Calculated properties

When atomic H adsorbed on Mo(110) precovered with 1.7 PhMe per nm² (1.75 nm² cell) is calculated with optB88-vdW//rev-vdW-DF2 (remark: the same calculation in rev-vdW-DF2 missed its lab check on clean surfaces; the search may have missed a lower arrangement of the layer; the clean surface's cell may differ in width), the change in E_ads with respect to the pristine surface (positive = less strongly bound) is -0.01 eV.

When the reaction SiHCl2* → SiHCl* + Cl* (decomposition of an adsorbed fragment; the group's Cl moves to a surface Ge atom that is three or more bonds from its site, and its Si atom bonds to a surface Ge atom that is two bonds from its site) at the two atoms of one dimer (Ge-SiHCl2 and Ge-H) on otherwise clean Ge(001)-2×1 (2.56 nm² cell) is calculated with rev-vdW-DF2//r2SCAN+rVV10 (remark: not checked against measurements; the reference surface relaxed to a lower form), the reaction energy to the product at the most stable site found is 0.11 eV.